First-principles data

amorphous In-Ga-O with In:Ga = 2:1, In atom (with a share of the trapped electrons; neighbours O at 2.08, 2.15, 2.27 and 2.33 Å; nearest metal In at 2.83 Å; 1.94 Å from the defect) at an O vacancy (charge 0; the missing O was bonded to 2 In and 1 Ga; nearest metals In at 1.7 Å, In at 1.9 Å, Ga at 2.0 Å, In at 3.6 Å and In at 3.8 Å) by LAK on r2SCAN geometries (remark: such values missed their lab check, which had only other elements; a learned potential made the glass) → C_Q(¹¹⁵In) -274 MHz, electric field gradient asymmetry parameter 0.52
amorphous In-Zn oxide (In:Zn = 2:1), In atom (bonded to 5 O and 1 H; to 6 O without the defect; 1.86 Å from the defect) at interstitial H (charge -1; as H on metal; nearest metals Zn at 1.7 Å, In at 1.9 Å, In at 2.7 Å, In at 3.1 Å and In at 3.2 Å) by LAK on r2SCAN geometries (remark: such values missed their lab check, which had only other elements; a learned potential made the glass; usually not the lowest form at this charge) → C_Q(¹¹⁵In) 178 MHz
amorphous In-Zn oxide (In:Zn = 5:1), In atom (bonded to 5 O and 1 H; to 5 O without the defect; 1.90 Å from the defect) at interstitial H (charge -1; as H on metal; nearest metals In at 1.8 Å, In at 1.9 Å, Zn at 2.2 Å, Zn at 3.5 Å and In at 3.5 Å) by HSE06 on r2SCAN geometries (remark: such values missed their lab check, which had only other elements; a learned potential made the glass; usually not the lowest form at this charge) → C_Q(¹¹⁵In) -223 MHz
a-InGaZnO (In:Ga:Zn = 3:2:1), In atom (bonded to 6 O; 3.04 Å from the defect) at interstitial H (charge +1; as a hydroxyl; nearest metals In at 2.6 Å, In at 2.6 Å, Ga at 2.6 Å, Ga at 2.7 Å and In at 3.0 Å) by LAK on r2SCAN geometries (remark: such values missed their lab check, which had only other elements; a learned potential made the glass) → C_Q(¹¹⁵In) 86 MHz
amorphous In-Ga-O with In:Ga = 3:1, In atom (bonded to 6 O; 2.92 Å from the defect) at interstitial H (charge -1; as H on metal; nearest metals In at 1.8 Å, Ga at 2.1 Å, In at 2.7 Å, In at 2.9 Å and In at 3.3 Å) by LAK on r2SCAN geometries (remark: such values missed their lab check, which had only other elements; a learned potential made the glass; usually not the lowest form at this charge; the sign means little, as η is near 1) → C_Q(¹¹⁵In) -166 MHz